First-principles data

| crystal | space group | system | expt. | method | remark | result |
|---|---|---|---|---|---|---|
| 4H-Ge | P63/mmc | - | - | r2SCAN meta-GGA | - | largest eigenvalue of κ<sub>lat</sub> (r2SCAN, phonon BTE, T = 300 K) 46.42 W m-1 K-1; lattice thermal conductivity enhancement on isotopic purification at room temperature (r2SCAN) 13.1 % |
| BGO (Bi<sub>4</sub>Ge<sub>3</sub>O<sub>12</sub>) | - | - | - | r2SCAN meta-GGA | - | largest eigenvalue of κ<sub>lat</sub> (r2SCAN, phonon BTE, T = 300 K) 1.93 W m-1 K-1 |
| TiOSe | I4/m | temperature: 300 | - | r2SCAN+rVV10 | without scattering by electrons; metallic, and in good metals electrons carry most of the heat; the lattice part leaves out scattering by electrons, so may be too high | largest eigenvalue of κ<sub>lat</sub> (r2SCAN, phonon BTE, T = 300 K) 5.07 W m-1 K-1; average lattice thermal conductivity κ<sub>L</sub> at room temperature without isotope scattering (Boltzmann transport equation, r2SCAN) 3.07 W m-1 K-1; phononic thermal conductivity κ<sub>ph</sub> parallel to the crystallographic a axis at room temperature from the BTE at the r2SCAN level 2.04 W m-1 K-1; κ<sub>lat</sub>,b (300 K, BTE, r2SCAN) 2.04 W m-1 K-1; c-axis lattice thermal conductivity at room temperature from the Boltzmann transport equation with r2SCAN 5.07 W m-1 K-1 |
| BeSiN2 | P-4m2 | temperature: 300, grain: 20 | - | r2SCAN meta-GGA | - | largest eigenvalue of κ<sub>lat</sub> (r2SCAN, phonon BTE, T = 300 K) 320.80 W m-1 K-1; average lattice thermal conductivity κ<sub>L</sub> at room temperature without isotope scattering (Boltzmann transport equation, r2SCAN) 293.29 W m-1 K-1; four-phonon contribution to the total scattering rate of heat-carrying phonons at room temperature (BTE, r2SCAN) 2.1 %; MFP below which phonons contribute 50% of κ<sub>lat</sub> at room temperature (r²SCAN, BTE) 157.6 nm; phononic thermal conductivity κ<sub>ph</sub> parallel to the crystallographic a axis at room temperature from the BTE at the r2SCAN level 320.80 W m-1 K-1; κ<sub>lat</sub>,b (300 K, BTE, r2SCAN) 320.80 W m-1 K-1 |
| ZnBeO2 | I-42d | temperature: 300 | - | r2SCAN meta-GGA | - | largest eigenvalue of κ<sub>lat</sub> (r2SCAN, phonon BTE, T = 300 K) 28.23 W m-1 K-1; average lattice thermal conductivity κ<sub>L</sub> at room temperature without isotope scattering (Boltzmann transport equation, r2SCAN) 28.19 W m-1 K-1; four-phonon contribution to the total scattering rate of heat-carrying phonons at room temperature (BTE, r2SCAN) 4.3 %; MFP below which phonons contribute 50% of κ<sub>lat</sub> at room temperature (r²SCAN, BTE) 154.5 nm; phononic thermal conductivity κ<sub>ph</sub> parallel to the crystallographic a axis at room temperature from the BTE at the r2SCAN level 28.23 W m-1 K-1; κ<sub>lat</sub>,b (300 K, BTE, r2SCAN) 28.23 W m-1 K-1 |
| ZnGaON | P3m1 | temperature: 300, grain: 20 | - | r2SCAN meta-GGA | - | largest eigenvalue of κ<sub>lat</sub> (r2SCAN, phonon BTE, T = 300 K) 74.78 W m-1 K-1; average lattice thermal conductivity κ<sub>L</sub> at room temperature without isotope scattering (Boltzmann transport equation, r2SCAN) 75.96 W m-1 K-1; four-phonon contribution to the total scattering rate of heat-carrying phonons at room temperature (BTE, r2SCAN) 7.0 %; MFP below which phonons contribute 50% of κ<sub>lat</sub> at room temperature (r²SCAN, BTE) 371.6 nm; phononic thermal conductivity κ<sub>ph</sub> parallel to the crystallographic a axis at room temperature from the BTE at the r2SCAN level 74.78 W m-1 K-1; κ<sub>lat</sub>,b (300 K, BTE, r2SCAN) 74.78 W m-1 K-1 |
| La1 Li1 O4 Pt2 | P4<sub>2</sub>/mmc | temperature: 300 | - | r2SCAN meta-GGA | - | largest eigenvalue of κ<sub>lat</sub> (r2SCAN, phonon BTE, T = 300 K) 16.01 W m-1 K-1; average lattice thermal conductivity κ<sub>L</sub> at room temperature without isotope scattering (Boltzmann transport equation, r2SCAN) 9.70 W m-1 K-1; four-phonon contribution to the total scattering rate of heat-carrying phonons at room temperature (BTE, r2SCAN) 10.5 %; MFP below which phonons contribute 50% of κ<sub>lat</sub> at room temperature (r²SCAN, BTE) 41.0 nm; phononic thermal conductivity κ<sub>ph</sub> parallel to the crystallographic a axis at room temperature from the BTE at the r2SCAN level 6.17 W m-1 K-1; κ<sub>lat</sub>,b (300 K, BTE, r2SCAN) 6.17 W m-1 K-1 |
| LaPtTaO6 | P312 | temperature: 300 | - | r2SCAN meta-GGA | - | largest eigenvalue of κ<sub>lat</sub> (r2SCAN, phonon BTE, T = 300 K) 4.00 W m-1 K-1; average lattice thermal conductivity κ<sub>L</sub> at room temperature without isotope scattering (Boltzmann transport equation, r2SCAN) 3.78 W m-1 K-1; four-phonon contribution to the total scattering rate of heat-carrying phonons at room temperature (BTE, r2SCAN) 4.5 %; MFP below which phonons contribute 50% of κ<sub>lat</sub> at room temperature (r²SCAN, BTE) 15.8 nm; phononic thermal conductivity κ<sub>ph</sub> parallel to the crystallographic a axis at room temperature from the BTE at the r2SCAN level 4.00 W m-1 K-1; κ<sub>lat</sub>,b (300 K, BTE, r2SCAN) 4.00 W m-1 K-1 |
| PKU-5 (Al4B6O15) | - | temperature: 300 | - | r2SCAN meta-GGA | - | largest eigenvalue of κ<sub>lat</sub> (r2SCAN, phonon BTE, T = 300 K) 23.01 W m-1 K-1; average lattice thermal conductivity κ<sub>L</sub> at room temperature without isotope scattering (Boltzmann transport equation, r2SCAN) 14.96 W m-1 K-1; four-phonon contribution to the total scattering rate of heat-carrying phonons at room temperature (BTE, r2SCAN) 5.1 %; MFP below which phonons contribute 50% of κ<sub>lat</sub> at room temperature (r²SCAN, BTE) 83.9 nm; phononic thermal conductivity κ<sub>ph</sub> parallel to the crystallographic a axis at room temperature from the BTE at the r2SCAN level 10.84 W m-1 K-1; κ<sub>lat</sub>,b (300 K, BTE, r2SCAN) 10.84 W m-1 K-1 |
| 2H-SiC | P6<sub>3</sub>mc | temperature: 300 | SiC (6H, P63mc): thermal conductivity 4.9 W/(cm K), or 490 W/(m K) (single crystal, in the basal plane, 300 K, n-type, N impurity 1e17 per cm3, longitudinal heat flow) | r2SCAN meta-GGA | - | largest eigenvalue of κ<sub>lat</sub> (r2SCAN, phonon BTE, T = 300 K) 501.34 W m-1 K-1; average lattice thermal conductivity κ<sub>L</sub> at room temperature without isotope scattering (Boltzmann transport equation, r2SCAN) 537.61 W m-1 K-1; four-phonon contribution to the total scattering rate of heat-carrying phonons at room temperature (BTE, r2SCAN) 1.2 %; MFP below which phonons contribute 50% of κ<sub>lat</sub> at room temperature (r²SCAN, BTE) 947.6 nm; phononic thermal conductivity κ<sub>ph</sub> parallel to the crystallographic a axis at room temperature from the BTE at the r2SCAN level 501.34 W m-1 K-1; κ<sub>lat</sub>,b (300 K, BTE, r2SCAN) 501.34 W m-1 K-1 |
| Fe2 H12 Li2 Sc1 Sm1 | I-42d | temperature: 300 | - | r2SCAN meta-GGA | - | largest eigenvalue of κ<sub>lat</sub> (r2SCAN, phonon BTE, T = 300 K) 3.12 W m-1 K-1; average lattice thermal conductivity κ<sub>L</sub> at room temperature without isotope scattering (Boltzmann transport equation, r2SCAN) 3.03 W m-1 K-1; four-phonon contribution to the total scattering rate of heat-carrying phonons at room temperature (BTE, r2SCAN) 14.0 %; MFP below which phonons contribute 50% of κ<sub>lat</sub> at room temperature (r²SCAN, BTE) 27.5 nm; phononic thermal conductivity κ<sub>ph</sub> parallel to the crystallographic a axis at room temperature from the BTE at the r2SCAN level 3.12 W m-1 K-1; κ<sub>lat</sub>,b (300 K, BTE, r2SCAN) 3.12 W m-1 K-1 |
| cubic CdS | F-43m | temperature: 300 | CdS (greenockite, P63mc): thermal conductivity 14 W/(m K) (in the basal plane) | r2SCAN+rVV10 | - | largest eigenvalue of κ<sub>lat</sub> (r2SCAN, phonon BTE, T = 300 K) 12.75 W m-1 K-1; average lattice thermal conductivity κ<sub>L</sub> at room temperature without isotope scattering (Boltzmann transport equation, r2SCAN) 13.42 W m-1 K-1; relative weight of four-phonon processes in the scattering of heat-conducting phonons at room temperature from r2SCAN with van der Waals interactions 35 %; MFP below which phonons contribute 50% of κ<sub>lat</sub> at room temperature (r²SCAN, BTE) 136.7 nm; phononic thermal conductivity κ<sub>ph</sub> parallel to the crystallographic a axis at room temperature from the BTE at the r2SCAN level 12.75 W m-1 K-1; κ<sub>lat</sub>,b (300 K, BTE, r2SCAN) 12.75 W m-1 K-1 |